Simulation summary

SOGGA11-X gives Mg2In2S3Te2 (P-3m1) a theoretical electronic band gap of 3.52 eV.